When the (0001) surface of β-Si3N4 (P63/m) (7.3 Å film) is calculated with DFT-LDA, the electron affinity (EA) is 4.18 eV. Experimentally, Si3N4 (amorphous) has an electron affinity of 2.1 eV.
When the Fe1 Ni1(11-20) surface (P-6m2, no. 187) (d_slab = 7.6 Å) is calculated with EAM (force field), the surface energy per unit area is 1.88 J m-2.
We ran DFT-LDA on a two-dimensional (2D) nanosheet of ordered InTe0.5Se0.5 (P6_3mc, no. 186) (1-layer) (remark: doubtful) and found that its electron affinity (EA) is 4.55 eV.
When P at the Se position in S3 Se1 Ta1 W1 (P3m1, no. 156) (sublattice concentration 1/4) is calculated with DFT-LDA (remark: doubtful: it includes the strain energy of another functional's geometry), the energy of substitution is 1.23 eV.